Computed values

HSE06 predicts that Ca on Al's site in alpha-Al2O3 (R-3c) (charge 0, spin 1/2, about C1 symmetry, nucleus: Al with 6 O at 1.80 to 2.03 Å, 1.96 Å from the atom with the most spin) (remark: the isotropic part lacks core polarization) has a ²⁷Al isotropic hyperfine coupling constant of -14.5 MHz and an axial part b of the aluminum-27 hyperfine interaction (A∥ = A_iso + 2b) of -0.56 MHz. r²SCAN on HSE06 geometries gives the sulfur–beryllium complex (S_N–Be_Al) in wurtzite AlN (charge +1, spin 1/2, about Cs symmetry, nucleus: Al with 4 N at 1.89 to 1.90 Å, 2.85 Å from the atom with the most spin) (remark: the isotropic part lacks core polarization) a ²⁷Al isotropic hyperfine coupling constant of 6.96 MHz and an axial part b of the aluminum-27 hyperfine interaction (A∥ = A_iso + 2b) of 0.40 MHz.